Task: estimate the r²SCAN result for Pd3Nb2Se8 in Pbam.
Answer: bulk modulus B 25 GPa

Task: estimate the HSEsol result for K7LiCa8Bi8Cl48 in P1.
Answer: volume per atom 31.8 Å3/atom

Task: estimate the HSE result for ScBiSe3 in Pnma.
Answer: formation energy -1.16 eV atom⁻¹

Q: What does r²SCAN give for Cr4AlS8 in F-43m?
A: The formation energy is -1.03 eV atom⁻¹.

Task: estimate the r2SCAN+D4 result for AsSe2 in C2/m.
Answer: total magnetic moment per atom 0.00 Bohr magnetons per atom

Q: What does HSE06 with spin-orbit coupling where it matters, at 300 K give for SbSiTe3 in R-3?
A: The valence-band DOS effective mass m_d* from HSE06 is 0.60 m_0.

Task: estimate the r²SCAN result for calcium metagermanate perovskite in Pnma.
Answer: total magnetic moment per atom 0.00 Bohr magnetons per atom

Task: estimate the r2SCAN+U result for CeNaRb2F6 in Fm-3m (remark: the magnetic order is undecided).
Answer: highest magnetic moment on any atom 0.93 Bohr magnetons, magnetization 0.06 T and energy advantage of parallel spin alignment over the best alternative arrangement 0.0 meV per magnetic atom

Q: What does HSE give for KLa2NbO6 in C2/m?
A: The calculated min. direct gap is 5.27 eV.

Task: estimate the r²SCAN result for the (001) surface of SrAg8In4 in I4/mmm.
Answer: surface energy per unit area 0.67 J/m²

Q: What does HSE give for Ni2Ge3O8 in C2/m?
A: The calculated min. direct gap is 4.15 eV and the calculated band gap with SOC is 4.15 eV.

Task: estimate the r2SCAN+rVV10 result for Hg5Te4Se in R3m.
Answer: elongation ratio of the Wulff shape 1.04, degree of flatness of the equilibrium particle shape 1, area fraction of the dominant facet family in the Wulff shape 51 %, average surface energy γ_avg of the Wulff particle 0.26 J/m², formation energy of a 5-nanometer particle -0.094 eV atom⁻¹ and sphericity of the Wulff shape 0.90